1. the reaction SiHI* → SiH* + I* on Mo/Si-terminated tetragonal MoSi2(110): rev-vdW-DF2 (remark: the saddle is mainly another motion than the bond's breaking) Si-I distance in the transition state (breaking bond) 2.74 Å, magnitude of the transition state's imaginary frequency (rigid slab) 61 cm-1, net Bader charge on the adsorbate in the transition state -0.29 e, zero-point correction to the forward barrier 0.00 eV
2. solid Al(C2H6Se)Cl3 (C2H6Se has SMILES C[Se]C), molecular crystal, space group Pbcm, 4 formula units per primitive cell: rev-vdW-DF2 (remark: this method missed its lab check on differences between like compounds; this functional's sublimation energies depend on the pseudopotentials) static sublimation energy (no vibrations) 96.5 kJ/mol, sublimation enthalpy at 298 K 91.0 kJ/mol, energy to separate the crystal into unrelaxed molecules 113.6 kJ/mol, energy change of a free molecule on relaxing from its shape in the crystal -17.1 kJ/mol
3. the gas-phase reaction HfH3 → HfH2 + H: a collision-limit estimate on ωB97M(2)//PBE0-D3(BJ) (remark: not checked against measurements) log10 of an upper bound on the high-pressure rate constant in s⁻¹ (200 °C) -18.9, log10 of an upper bound on the high-pressure rate constant in s⁻¹ (300 °C) -12.9, log10 of an upper bound on the high-pressure rate constant in s⁻¹ (400 °C) -8.6
4. bare Ru(0001) slab, reaction Ru(tmm)(CO)3 → Ru(tmm)(CO)3* (between the inhibitors; Ru(tmm)(CO)3 = tricarbonyl(trimethylenemethane)ruthenium) at a full inhibitor layer of butylamine (bound by BuNH2 → C4H10N* + ½ H2; 2.5 per nm²), 1.57 nm² surface unit cell: optB88-vdW//r2SCAN+rVV10 (remark: not checked against measurements; the inhibitors move aside, over an unknown barrier) reaction energy (from the separated reactants to the adsorbed products) -2.25 eV